First-principles data

Nb6FeSn2 [#157], Cd_{Sn} defect, 1 in 6 | PET-OMAD-S (machine-learned potential) | substitution energy E_sub: 1.15 eV
AgBC4N4 [P-43m], Ga substituting for B, 1 in 4 | MACE-MPA-0 (machine-learned potential) | substitution energy E_sub: 2.10 eV